monoclinic Cr$_{2}$CoTe$_{4}$ in C2/m by HSE => magnetization M 1.06 μB per atom
infinite-layer FeCaO$_{2}$ in P4/mmm by AM05 => magnetization M 1.00 μB per atom
trigonal Pt$_{2}$YMgSi$_{2}$ in P-3m1, (11-20) facet, 4.2 Å thick film by GGA-PBEsol => work function 4.24 eV
cubic GaFe$_{2}$Mn in Fm-3m, (110) facet, 4.0 Å thick film by r²SCAN (remark: not the ground state; doubtful) => work function 4.62 eV
trigonal ordered Ga$_{0.75}$Al$_{0.25}$P$_{0.25}$As$_{0.75}$ in P3m1, (11-20) facet, 9.9 Å thick film by LDA => electron affinity 4.17 eV
orthorhombic Al$_{3}$CuInMg$_{2}$Ge$_{2}$ in Amm2 by PBEsol+D3(BJ) => formation enthalpy -0.12 eV/atom
LaRu2Ga2 in I4/mmm, Pt substituting for Ru, 1 in 10 by GGA-PBEsol => DOS near E$_{F}$ (about ±0.4 eV) 0.686 states/eV per atom
tetragonal NiPtGe in P4/nmm by r²SCAN => average volume per atom 13.6 Å^3/atom
orthorhombic ordered Hf$_{0.5}$Zr$_{0.5}$AsS in Imm2 by r²SCAN => DOS near E$_{F}$ (about ±0.2 eV) 0.172 states/eV per atom
Fe2Ir in C2/m, (001) surface, 11.7 Å film by r²SCAN => magnetization M 2.31 μB per atom
tetragonal RhTa$_{8}$ in I4/mmm, (110) facet, 13.6 Å thick film by GGA-PBEsol => DOS near E$_{F}$ (about ±0.2 eV) 0.919 states/eV per atom
orthorhombic CuAu$_{3}$La$_{2}$ in Pmm2, platinum on the gold site (PtAu) (next to 3 Au), 1 in every 12 substituted by GGA-PBEsol => substitution energy E$_{sub}$ -0.29 eV
cubic Zn$_{3}$PbS$_{4}$ in P-43m, lithium on the zinc site (LiZn), 1 in every 12 substituted by LDA (remark: doubtful: it includes the strain energy of another functional's geometry) => substitution energy E$_{sub}$ -1.27 eV
monoclinic VRb$_{2}$Se$_{5}$ in C2, (001) facet, 14.8 Å thick film by HSE (remark: not the ground state) => magnetization M 0.04 μB per atom
orthorhombic ordered GaP$_{0.5}$As$_{0.5}$ in Pca2$_{1}$, (100) facet, 10.2 Å thick film by GGA-PBEsol => E$_{surf}$ 0.64 J m⁻²
monoclinic ordered HfSnS$_{3.5}$Se$_{0.5}$ in Pm, neutral sulfur monovacancy (VS) (site 7 of 7), supercell of 24 atoms by r²SCANh => calculated HOMO-LUMO gap 0.000 eV
Si$_{2}$Te, neutral silicon-on-tellurium antisite (SiTe) in a sheet, supercell of 24 atoms by WC (remark: doubtful) => work function 3.86 eV
orthorhombic Y$_{2}$SSe$_{2}$ in Immm, (010) facet, 11.2 Å thick film by LDA (remark: doubtful: it includes the strain energy of another functional's geometry) => E$_{surf}$ 0.54 J m⁻²
MgHgS2 in Pna21 by PET-OMat-S (machine-learned potential) => formation enthalpy -0.77 eV/atom
monoclinic ordered In$_{0.125}$Ga$_{0.875}$P$_{0.625}$As$_{0.375}$ in Pm, neutral oxygen interstitial (O$_{\mathrm{i}}$), supercell of 32 atoms by DSH => calculated maximum bandgap in the neighbourhood of the Fermi energy 1.922 eV, calculated HOMO-LUMO gap 1.922 eV
orthorhombic AlAu$_{2}$Sr$_{2}$ in Fdd2 by GGA-PBEsol => Debye temperature from elastic wave velocities 165.8 K
Mg4RhCu3 in P4/mmm, neutral Cu vacancy (site 1 of 3), 32-atom cell, from the pure elements by r²SCAN+SOC (remark: doubtful: it includes the strain energy of another functional's geometry) => defect formation enthalpy ΔH$_{f}$ 0.41 eV
monoclinic GaIn$_{3}$Sc$_{2}$N$_{6}$ in C2/m, neutral indium-on-scandium antisite (InSc), supercell size: 36 atoms, reference: pure elements by r²SCAN => defect formation enthalpy ΔH$_{f}$ 4.30 eV
orthorhombic GaCu$_{2}$Pt$_{5}$ in Pbam by HISS => calculated band-gap energy 0.00 eV